Computed values

Calculations on IrSi3As2 [P1, #1] (600 K) with r2SCAN yield an intragranular κ_lat along the a axis (grain size 100 nm) of 4.5 W/(m K), an intragranular κ_lat along the b axis (grain size 100 nm) of 5.3 W/(m K) and a grain-interior phonon thermal conductivity parallel to c at 100 nm grain size of 3.9 W/(m K).

Calculations on MoTe2 [P-6m2, #187] (300 K) with r2SCAN+rVV10 yield an intragranular κ_lat along the a axis (grain size 100 nm) of 13 W/(m K), an intragranular κ_lat along the b axis (grain size 100 nm) of 13 W/(m K) and a grain-interior phonon thermal conductivity parallel to c at 100 nm grain size of 0.41 W/(m K).

Calculations on BaSrLaBiO6 [Pc, #7] (300 K) with r2SCAN yield an intragranular κ_lat along the a axis (grain size 100 nm) of 1.1 W/(m K), an intragranular κ_lat along the b axis (grain size 100 nm) of 1.1 W/(m K) and a grain-interior phonon thermal conductivity parallel to c at 100 nm grain size of 1.1 W/(m K).

With r2SCAN, we obtain for LaAgO2 [P6_3/mmc, #194] (300 K) an intragranular κ_lat along the a axis (grain size 100 nm) of 5.2 W/(m K), an intragranular κ_lat along the b axis (grain size 100 nm) of 5.2 W/(m K) and a grain-interior phonon thermal conductivity parallel to c at 100 nm grain size of 7.4 W/(m K).

With r2SCAN, we obtain for TiSn2O6 [P4_2/mnm, #136] (300 K) an intragranular κ_lat along the a axis (grain size 100 nm) of 10 W/(m K), an intragranular κ_lat along the b axis (grain size 100 nm) of 10 W/(m K) and a grain-interior phonon thermal conductivity parallel to c at 100 nm grain size of 11 W/(m K).

Calculations on BaCa2Se3 [P-3m1, #164] (300 K) with r2SCAN+rVV10 yield an intragranular κ_lat along the a axis (grain size 100 nm) of 3.9 W/(m K), an intragranular κ_lat along the b axis (grain size 100 nm) of 3.9 W/(m K) and a grain-interior phonon thermal conductivity parallel to c at 100 nm grain size of 2.8 W/(m K).

Calculations on SrHfTeO6 [P-31c] (at 300 K) with r2SCAN yield an intragranular κ_lat along the a axis (grain size 100 nm) of 4.6 W/(m K), an intragranular κ_lat along the b axis (grain size 100 nm) of 4.6 W/(m K) and a grain-interior phonon thermal conductivity parallel to c at 100 nm grain size of 2.2 W/(m K).

Calculations on Tl2PbZrS4 [C2/c, #15] (300 K) with r2SCAN+rVV10 yield an intragranular κ_lat along the a axis (grain size 100 nm) of 0.64 W/(m K), an intragranular κ_lat along the b axis (grain size 100 nm) of 0.84 W/(m K) and a grain-interior phonon thermal conductivity parallel to c at 100 nm grain size of 0.80 W/(m K).

With r2SCAN, we obtain for Ba3Al2N4 [Pnna, #52] (300 K) an intragranular κ_lat along the a axis (grain size 100 nm) of 1.4 W/(m K), an intragranular κ_lat along the b axis (grain size 100 nm) of 5.2 W/(m K) and a grain-interior phonon thermal conductivity parallel to c at 100 nm grain size of 1.3 W/(m K).

Calculations on In3AsSe3 [Pmn2_1, #31] (300 K) with r2SCAN+rVV10 yield an intragranular κ_lat along the a axis (grain size 100 nm) of 3.3 W/(m K), an intragranular κ_lat along the b axis (grain size 100 nm) of 0.88 W/(m K) and a grain-interior phonon thermal conductivity parallel to c at 100 nm grain size of 1.2 W/(m K).

With r2SCAN+rVV10, we obtain for SrAl2Se2S2 [Cccm, #66] (600 K) an intragranular κ_lat along the a axis (grain size 100 nm) of 1.7 W/(m K), an intragranular κ_lat along the b axis (grain size 100 nm) of 0.98 W/(m K) and a grain-interior phonon thermal conductivity parallel to c at 100 nm grain size of 0.77 W/(m K).

Calculations on YBO3 [R-3c, #167] (600 K) with r2SCAN yield an intragranular κ_lat along the a axis (grain size 100 nm) of 3.0 W/(m K), an intragranular κ_lat along the b axis (grain size 100 nm) of 3.0 W/(m K) and a grain-interior phonon thermal conductivity parallel to c at 100 nm grain size of 2.6 W/(m K).

With r2SCAN+rVV10, we obtain for CuVO4 [Imma, #74] (300 K) an intragranular κ_lat along the a axis (grain size 100 nm) of 14 W/(m K), an intragranular κ_lat along the b axis (grain size 100 nm) of 6.0 W/(m K) and a grain-interior phonon thermal conductivity parallel to c at 100 nm grain size of 1.2 W/(m K).

Calculations on MnFeP4O12 [C2/c, #15] (300 K) with r2SCAN+U yield an intragranular κ_lat along the a axis (grain size 100 nm) of 0.97 W/(m K), an intragranular κ_lat along the b axis (grain size 100 nm) of 1.2 W/(m K) and a grain-interior phonon thermal conductivity parallel to c at 100 nm grain size of 1.1 W/(m K).

With r2SCAN+U, we obtain for Mg30NiFeO32 [P4/mmm, #123] (600 K) an intragranular κ_lat along the a axis (grain size 100 nm) of 8.8 W/(m K), an intragranular κ_lat along the b axis (grain size 100 nm) of 8.8 W/(m K) and a grain-interior phonon thermal conductivity parallel to c at 100 nm grain size of 9.2 W/(m K).

With r2SCAN+U+rVV10, we obtain for Rb4MnBr6 [R-3c, #167] (300 K) an intragranular κ_lat along the a axis (grain size 100 nm) of 0.36 W/(m K), an intragranular κ_lat along the b axis (grain size 100 nm) of 0.36 W/(m K) and a grain-interior phonon thermal conductivity parallel to c at 100 nm grain size of 0.48 W/(m K).

Calculations on Sr3MgSi2O8 [C2/c, #15] (300 K) with r2SCAN yield an intragranular κ_lat along the a axis (grain size 100 nm) of 1.9 W/(m K), an intragranular κ_lat along the b axis (grain size 100 nm) of 1.7 W/(m K) and a grain-interior phonon thermal conductivity parallel to c at 100 nm grain size of 1.7 W/(m K).

Calculations on Mg3Se2S [Cc, #9] (300 K) with r2SCAN+rVV10 yield an intragranular κ_lat along the a axis (grain size 100 nm) of 6.1 W/(m K), an intragranular κ_lat along the b axis (grain size 100 nm) of 5.3 W/(m K) and a grain-interior phonon thermal conductivity parallel to c at 100 nm grain size of 6.3 W/(m K).

Calculations on clinocervantite (SbO2) (600 K) with r2SCAN yield an intragranular κ_lat along the a axis (grain size 100 nm) of 3.9 W/(m K), an intragranular κ_lat along the b axis (grain size 100 nm) of 2.9 W/(m K) and a grain-interior phonon thermal conductivity parallel to c at 100 nm grain size of 4.2 W/(m K).

Calculations on In2Se3 [R-3c] (at 600 K) with r2SCAN+rVV10 yield an intragranular κ_lat along the a axis (grain size 100 nm) of 0.91 W/(m K), an intragranular κ_lat along the b axis (grain size 100 nm) of 0.91 W/(m K) and a grain-interior phonon thermal conductivity parallel to c at 100 nm grain size of 0.96 W/(m K).

With r2SCAN+rVV10, we obtain for HfZrSeS5 [Pm, #6] (300 K) an intragranular κ_lat along the a axis (grain size 100 nm) of 5.3 W/(m K), an intragranular κ_lat along the b axis (grain size 100 nm) of 9.5 W/(m K) and a grain-interior phonon thermal conductivity parallel to c at 100 nm grain size of 0.65 W/(m K).

Calculations on CrSiAsO [Pmc2_1, #26] (300 K) with r2SCAN yield an intragranular κ_lat along the a axis (grain size 100 nm) of 2.0 W/(m K), an intragranular κ_lat along the b axis (grain size 100 nm) of 1.6 W/(m K) and a grain-interior phonon thermal conductivity parallel to c at 100 nm grain size of 2.0 W/(m K).

Calculations on Sr4GeN4 [P2_1/c, #14] (600 K) with r2SCAN yield an intragranular κ_lat along the a axis (grain size 100 nm) of 1.3 W/(m K), an intragranular κ_lat along the b axis (grain size 100 nm) of 0.98 W/(m K) and a grain-interior phonon thermal conductivity parallel to c at 100 nm grain size of 0.98 W/(m K).

With r2SCAN, we obtain for Cu2GaAlSe4 [I-4, #82] (300 K) an intragranular κ_lat along the a axis (grain size 100 nm) of 2.7 W/(m K), an intragranular κ_lat along the b axis (grain size 100 nm) of 2.7 W/(m K) and a grain-interior phonon thermal conductivity parallel to c at 100 nm grain size of 2.5 W/(m K).

Calculations on Mn2PtS6 [C2/m, #12] (300 K) with r2SCAN+rVV10 yield an intragranular κ_lat along the a axis (grain size 100 nm) of 6.4 W/(m K), an intragranular κ_lat along the b axis (grain size 100 nm) of 32 W/(m K) and a grain-interior phonon thermal conductivity parallel to c at 100 nm grain size of 5.0 W/(m K).

With r2SCAN, we obtain for BaBe2Si2O7 [Pnma] (at 600 K) an intragranular κ_lat along the a axis (grain size 100 nm) of 2.5 W/(m K), an intragranular κ_lat along the b axis (grain size 100 nm) of 2.5 W/(m K) and a grain-interior phonon thermal conductivity parallel to c at 100 nm grain size of 2.7 W/(m K).

With r2SCAN, we obtain for Sm4O4Se3 [Amm2, #38] (600 K) an intragranular κ_lat along the a axis (grain size 100 nm) of 2.4 W/(m K), an intragranular κ_lat along the b axis (grain size 100 nm) of 3.0 W/(m K) and a grain-interior phonon thermal conductivity parallel to c at 100 nm grain size of 1.0 W/(m K).

Calculations on AgIrTeO6 [P-31c] (at 300 K) with r2SCAN yield an intragranular κ_lat along the a axis (grain size 100 nm) of 5.6 W/(m K), an intragranular κ_lat along the b axis (grain size 100 nm) of 5.6 W/(m K) and a grain-interior phonon thermal conductivity parallel to c at 100 nm grain size of 1.2 W/(m K).

Calculations on CsDyCdSe3 [Cmcm, #63] (300 K) with r2SCAN+rVV10 yield an intragranular κ_lat along the a axis (grain size 100 nm) of 1.6 W/(m K), an intragranular κ_lat along the b axis (grain size 100 nm) of 0.49 W/(m K) and a grain-interior phonon thermal conductivity parallel to c at 100 nm grain size of 1.1 W/(m K).

With r2SCAN, we obtain for SrNb8O14 [Pbam, #55] (600 K) an intragranular κ_lat along the a axis (grain size 100 nm) of 1.4 W/(m K), an intragranular κ_lat along the b axis (grain size 100 nm) of 1.6 W/(m K) and a grain-interior phonon thermal conductivity parallel to c at 100 nm grain size of 2.4 W/(m K).

With r2SCAN, we obtain for CaMg(TeO3)2 [C2/c] (at 300 K) an intragranular κ_lat along the a axis (grain size 100 nm) of 1.4 W/(m K), an intragranular κ_lat along the b axis (grain size 100 nm) of 0.88 W/(m K) and a grain-interior phonon thermal conductivity parallel to c at 100 nm grain size of 1.3 W/(m K).

Calculations on CuMg4O5 [C2/m, #12] (600 K) with r2SCAN yield an intragranular κ_lat along the a axis (grain size 100 nm) of 4.2 W/(m K), an intragranular κ_lat along the b axis (grain size 100 nm) of 5.8 W/(m K) and a grain-interior phonon thermal conductivity parallel to c at 100 nm grain size of 6.1 W/(m K).